First-principles data

| formula | space group | system | theory | remark | net spin magnetic moment per cell [μ_B] | maximum spin magnetic moment on a single atom [μ_B] |
|---|---|---|---|---|---|---|
| MgHgZn4Te6 | #156 | gold-on-magnesium substitution (AuMg), 1 in every 4 substituted | DFT (PBEsol) | doubtful | 0.488 | 0.058 |